DFT results

CoNi2Sn4 (C2/m, #12) was studied in r2SCAN meta-GGA, where its maximum ρλ over the transport axes equals 26.4 ×10⁻¹⁶ Ω m².